At the RPBE level, Si on N's site in rock-salt TiN (space group Fm-3m) (remark: not checked against measurements) shows an isotropic principal value of the elastic dipole (positive if it expands the crystal) of 21.3 eV.
According to GGA-PBEsol, a substitutional Fe impurity (FeCu) in copper (space group Fm-3m, #225) (remark: this method missed its lab check) has an isotropic principal value of the elastic dipole (positive if it expands the crystal) of 0.5 eV.